| formula | symmetry | system | theory | remark | result |
|---|---|---|---|---|---|
| copper (Cu) | Fm-3m | free-standing 0.62 nm thick (111) film, 3 atomic planes, ordered array of 9 N adatoms per nm² on the upper surface | r²SCAN | the adsorbed layer is unstable against desorbing as molecules | density of states at the Fermi level (per atom of the conductor) 0.400 states/(eV atom) |
| tantalum metal (Ta) | Im-3m | randomly placed interstitial O atoms, 6.0 defects per 100 lattice sites | PBEsol | - | density of states at the Fermi level 1.0 states/(eV atom) |
| NiAl | Pm-3m | free-standing 0.72 nm thick (100) film, 5 atomic layers, both faces Al-terminated, with 6.1 N atoms/nm² adsorbed in an ordered layer on the top face | r²SCAN | - | density of states at the Fermi level (per atom of the conductor) 0.502 states/(eV atom) |
| titanium mononitride (TiN) | Fm-3m | free-standing 1.83 nm thick (111) film, 15 atomic layers, symmetric Ti termination | r²SCAN | magnetic here, unlike the bulk, perhaps spuriously | density of states at the Fermi level 0.399 states/(eV atom) |